Calculated properties

r²SCAN gives CrMnSe2 (#44) a net magnetic moment μ of 2.11 μB/atom.
GGA-PBE gives LaGdCuO4 (I4mm) (+0.75% biaxial strain in the (001) plane) a net magnetic moment μ of 0.99 μB/atom.
GGA-PBEsol gives Mn2AuGa (#123) a net magnetic moment μ of 0.00 μB/atom.
GGA-PBEsol predicts that TiCo2Ni (P4/mmm) (-1.6% biaxial strain in the (100) plane) has a net magnetic moment μ of 0.40 μB/atom.
r²SCAN gives Fe4CoNi (#38) a net magnetic moment μ of 2.34 μB/atom.
revPBE gives PdNi2 (#164) a net magnetic moment μ of 0.56 μB/atom.
rVV10 predicts that Cu2CdSnO4 (#99) (remark: doubtful) has a net magnetic moment μ of 0.04 μB/atom.
PBE+U gives Li4Mn5Sb3O16 (#8) a net magnetic moment μ of 0.79 μB/atom.
GGA-PBEsol gives Co2PtNi (Cmmm) a net magnetic moment μ of 1.11 μB/atom.
GGA-PBE predicts that BaMn2Bi2 (#139) ((100) biaxial strain, ε = +3.6%) has a net magnetic moment μ of 0.00 μB/atom.
r²SCAN predicts that Mn3Fe3GaGe (#99) ((001) biaxial strain, ε = +1.5%) has a net magnetic moment μ of 2.03 μB/atom.
GGA-PBE gives Ti2CrN3 (#164) a net magnetic moment μ of 0.37 μB/atom.